{"formula": "Au₃Pt", "sg": "I4/mmm", "case": "(100)-oriented surface, 6.2 Å film", "xc": "DFT (r2SCAN)", "workfunction [eV]": 5.34}
{"formula": "SnHgCa", "case": "thin film exposing the (101̄0) face, about 8 Å thick, with Au for the outermost Hg", "xc": "HISS+SOC", "remark": "doubtful", "workfunction [eV]": 4.66}
{"formula": "Rh₄TiHf₅", "sg": "P4/mmm", "case": "(101)-oriented surface, 9.6 Å film", "xc": "DFT (r2SCAN)", "workfunction [eV]": 4.10}
{"formula": "NiCo₂", "sg": "I4₁/amd", "case": "(001)-oriented surface, 20.7 Å film", "xc": "DFT-PBEsol", "workfunction [eV]": 4.80}
{"formula": "Mg3AgCu2", "sg": "P4/mmm", "case": "(110) surface, 4.4 Å film", "xc": "TASK", "workfunction [eV]": 3.45}
{"formula": "Ag8Zn2Ga", "sg": "C2/m", "case": "(110) surface, 7.8 Å film", "xc": "SOGGA", "workfunction [eV]": 4.21}
{"formula": "Ni₄CaSb₂", "sg": "I4/mcm", "case": "(101)-oriented surface, 13.5 Å film", "xc": "r2SCAN-L", "workfunction [eV]": 3.88}
{"formula": "Nb3V", "sg": "Fm-3m", "case": "(110) surface, 4.5 Å film", "xc": "DFT-PBEsol", "workfunction [eV]": 4.50}
{"formula": "NiAs-type NbS", "sg": "P63/mmc", "case": "(10-10) surface, 8.5 Å film", "xc": "mBEEF", "workfunction [eV]": 4.22}
{"formula": "MgCa₄", "sg": "I4/m", "case": "(110)-oriented surface, 6.8 Å film", "xc": "TM", "workfunction [eV]": 2.98}
{"formula": "Ca₃Sr₄", "sg": "I4/mmm", "case": "(110)-oriented surface, 9.7 Å film", "xc": "hybrid DFT (HSE06)", "workfunction [eV]": 2.63}
{"formula": "La₂Mg", "sg": "Cmcm", "case": "(001)-oriented surface, 14.3 Å film", "xc": "PBEsol+D3(BJ)", "remark": "doubtful: the cells may differ in a second way, such as a distortion that only some of them made, so their differences needn't come from the stated change", "workfunction [eV]": 3.10}
{"formula": "CoPTe", "sg": "P2₁/c", "case": "(110)-oriented surface, 12.2 Å film", "xc": "WC", "workfunction [eV]": 4.57}
{"formula": "WTaCN", "sg": "P6̄m2", "case": "(112̄0)-oriented surface, 4.4 Å film", "xc": "HISS", "workfunction [eV]": 4.45}
{"formula": "Co₂CeGe₂", "sg": "I4/mmm", "case": "(100)-oriented surface, 8.0 Å film", "xc": "DFT-PBEsol", "workfunction [eV]": 4.13}
{"formula": "V4N3", "case": "(100) film, about 8 Å thick, with Fe for the outermost V", "xc": "DFT (r2SCAN)", "remark": "doubtful", "workfunction [eV]": 4.17}